| formula | space group | case | functional | remark | result |
|---|---|---|---|---|---|
| Hf₂NbC₂ | C2/c, #15 | - | r²SCAN | - | net magnetic moment 0.0 μB per atom |
| BeHfTe | P-3m1 | - | r2SCAN+rVV10 | - | volume 20 Å³ per atom |
| cobalt distannide(110) slab | I4/mcm, #140 | - | r²SCAN | - | surface energy 0.7 J/m² |
| Rh₃Al₂ | I4/mmm, #139 | - | r²SCAN | - | net magnetic moment 0.0 μB per atom |
| Ca3SiO | R-3m | - | HSE06 | - | net magnetic moment 0.0 μB per atom |
| Pb8Zr7TcO24 | R3 | - | HSEsol | - | volume 14 Å³ per atom |
| HfTaSnB₃ | Cmcm, #63 | - | r²SCAN | - | net magnetic moment 0.0 μB per atom |
| Si16C15O | Pm | (120) surface | r²SCAN | may be polar | surface energy 2.1 J/m² |
| Nd9Pt26B10 | I4/mmm | - | r²SCAN | - | density 14.65 g/cm³; energy above competing phases 37 meV/atom; states at Fermi level 0.24 per eV per atom |
| InGaO₃ | Pna2₁, #33 | - | LDA | - | net magnetic moment 0.0 μB per atom |
| Zn₂PtO₄ | Cm, #8 | - | r²SCAN | - | Young's modulus 156 GPa |
| NaGdI₄ | P2/m, #10 | - | PBEsol, at the ground state's structure | - | estimated depth of Ce³⁺'s 5d level below the conduction band 0.77 eV |